crystal & symmetry & system & functional & remark & result \\
\hline
trigonal TaW$_{2}$MoP$_{4}$ & P3m1 & - & LDA (VWN) & - & calculated electronic band gap 0.00 eV \\
rhombohedral ordered MgSe$_{0.5}$Te$_{0.5}$ & R$\bar{3}$m & - & DFT-HSE06 & - & calculated min. direct gap 2.103 eV \\
cubic YTiPdCu & F$\bar{4}$3m & - & DFT-r2SCAN & - & atomic volume 18.3 Å³ per atom \\
MgZnInSn & P3m1 & - & PET-MAD-S 1.6 (machine-learned potential) & - & lowest q = 0 optical phonon frequency ν$_{opt}$ (minus sign if imaginary) 69.37 cm^-1 \\
rhombohedral Ni$_{2}$Co$_{3}$ & R$\bar{3}$m & - & TM & doubtful: it includes the strain energy of another functional's geometry & heat of formation 0.00 eV per atom \\
BaMnP$_{2}$Rh & I$\bar{4}$m2 & - & PBEsol+DMFT & - & largest persistent d-electron local moment in the paramagnet 0.663 Bohr magnetons; largest equal-time local magnetic moment of any d shell 2.092 Bohr magnetons; quasiparticle mass enhancement 1.526 \\
trigonal Re$_{3}$MoSe$_{2}$Te$_{6}$ & P3m1 & - & rVV10 & - & net magnetic moment μ 0.13 Bohr magnetons per atom \\
cubic Rh$_{7}$In & Fm$\bar{3}$m & - & DFT-PBEsol & without LO-TO splitting & top zone-centre optical mode 261 cm^-1 \\
Ga2AlSbAs2 & C222 & - & DFT-r2SCAN & - & heat of formation 0.05 eV per atom \\
rhombohedral BaAg$_{2}$Al & R$\bar{3}$m & - & DFT-r2SCAN & - & (ρλ)_ab 11.32 10⁻¹⁶ Ω m²; ρ$_{0λ}$ along c 65.29 10⁻¹⁶ Ω m² \\
orthorhombic ZnSiN$_{2}$ & Pna2$_{1}$ & +1% biaxial strain in the (001) plane & DFT-PBEsol & - & atomic volume 10.4 Å³ per atom \\
tetragonal InGa$_{2}$P$_{2}$As & I$\bar{4}$m2 & at 1.5 GPa & DFT-HSE06 & - & calculated min. direct gap 1.757 eV \\